Computed values

- substitutional nitrogen impurity (N_O) in amorphous In-Ga-Zn-O of composition In:Ga:Zn = 1:2:1, mean over sites: DD-PBE0 (remark: a learned potential made the glass; not checked against measurements, and a related check on crystals missed; a single hole may be bound too weakly) effective electron–electron correlation energy U 0.10 eV